First-principles data

[PBEsol at r2SCAN's lattice] silicon-I, complex of a substitutional B dopant and a substitutional Te dopant, 0 charge state, slightly distorted from C3v to Cs: mean distance from B to 3 Si neighbours (for the defect's B, 64-site cell, one k-point) = 2.066 Å